DFT results

Compound & Case & Functional & Remark & Net spin moment (charge +7) [μB] \\
\hline
baddeleyite-type HfO2 & C_O–F_O & hybrid DFT (HSE06) & C_O–F_O(+7) has rearranged away from the named sites; C_O–F_O(+7) may not be converged & 0 \\